DFT results

We ran r²SCAN on rhombohedral Na4MgF6 (R-3c) and found that its computed energy band gap is 7.16 eV.